Calculated properties

With HSE06 on r²SCAN geometries, we obtain for an O atom (bonded to 1 Ga and 2 Zn; to 1 In, 1 Ga and 2 Zn without the defect; 3.81 Å from the defect) at interstitial H (charge -1; as a hydroxyl; nearest metals Ga at 2.3 Å, In at 2.8 Å, In at 2.9 Å, In at 3.2 Å and In at 3.3 Å) in amorphous InGaZnO4 (remark: such values missed their lab check; a learned potential made the glass; it may ionize in a larger cell; metals trap two of the electrons, and in HSE06 such forms are almost never as stable as charge +1; the sign means little, as η is near 1) a ¹⁷O NMR quadrupolar coupling parameter C_Q of -3.15 MHz.